Calculated properties

formula  space group  case  method  remark  result
hexagonal VCuO$_2$  #194  lattice fixed to that of ScCuO$_2$  HSE06  -  net magnetization 0.50 μB per atom
cubic SrMnIn$_3$  #221  -  PBEsol  -  volume 25.8 Å^3/atom
rutile VO2  P42/mnm  +3% shear strain between [001] and [100]  HSE06  -  shearing stress 4.280 GPa
Mg2Zr2AgPdIn2  P-4m2  -  LDA  -  average DOS within approximately ±0.2 eV of the Fermi level 0.419 states/eV per atom
rhombohedral NaAlAg$_2$Cl$_6$  #146  6 GPa  LDA  -  average electron effective mass 0.33 m_0
rhombohedral MnIr$_3$O$_8$  #166  -  PBEsol+DMFT  -  largest long-lived d-shell local moment in the paramagnetic state 3.120 μ_B; largest unscreened (instantaneous) d-shell local moment 3.304 μ_B
Cs2Ca2PAs  P4mm  -  MGGAC  -  average electron effective mass 0.55 m_0
orthorhombic GaBNAs  #35  -  r2SCAN+D3(BJ)  doubtful  hole conductivity effective mass (directional harmonic mean) 0.709 m_0
rhombohedral ordered Mg$_{0.5}$Zn$_{0.5}$S$_{0.5}$Se$_{0.5}$  #160  -  PBEsol  -  hole conductivity effective mass (directional harmonic mean) 0.401 m_0
monoclinic Zr$_3$RuSi$_3$  #12  -  PBEsol  -  volume 16.8 Å^3/atom
monoclinic Rb$_6$H$_4$ClF  #12  lattice fixed to that of K$_6$H$_4$ClF  GW (G₀W₀@r2SCAN)  -  calculated band gap E$_g$ 5.93 eV
monoclinic GeSi$_5$  #13  +3% biaxial strain parallel to (001), zero out-of-plane strain  MS2  -  average electron effective mass 0.30 m_0
FrK2AgAu2Bi2  C2/m  -  r2SCAN0  -  calculated band gap E$_g$ 1.98 eV
monoclinic Fe$_2$Co$_7$Pt$_3$  #8  lattice fixed to that of Fe$_2$Co$_7$Ni$_3$  HSE12s  -  net magnetization 1.79 μB per atom
Na5AgAs2S8  Pm  -  PBEsol  doubtful  hole conductivity effective mass (directional harmonic mean) 1.308 m_0
La2FeSn  Pnma  -  PBEsol  -  volume 26.5 Å^3/atom
Cs2NiBr5  P4/mmm  -  HISS  doubtful  hole conductivity effective mass (directional harmonic mean) 1.150 m_0
monoclinic Mo$_3$VS$_2$Se$_6$  #6  under biaxial strain of -2.4% in the (001) plane  rev-vdW-DF2  -  average DOS within approximately ±0.4 eV of the Fermi level 0.321 states/eV per atom; energy difference ΔE with respect to the unstrained lattice 15.92 meV/atom; mean in-plane stress (negative in compression) -5.648 GPa
orthorhombic KO  #64  -1.5% [100] uniaxial strain  PBEsol  -  average electron effective mass 0.97 m_0
PbGe4S3Te2  I4mm  -  LDA  doubtful: it includes the strain energy of another functional's geometry  E$_{form}$ -0.21 eV atom⁻¹
trigonal In$_4$Al$_2$NAs$_5$  #156  1.5 GPa  revM06  -  calculated E$_g$ (direct) 1.309 eV
tetragonal LaRe$_2$B$_2$  #139  -  PBEsol  -  average DOS within approximately ±0.2 eV of the Fermi level 0.499 states/eV per atom
CoPtSe4  P2/m  -  r2SCAN+rVV10  -  lattice parameter a 5.007 Å; unit-cell edge length b 3.624 Å; lattice parameter c 6.299 Å; volumetric mass density 8.280 g cm⁻³; average nearest-neighbor distance 2.396 Å
Zr3Rh2Ga4  P-6  at 4 GPa  PBEsol  -  average DOS within approximately ±0.2 eV of the Fermi level 0.343 states/eV per atom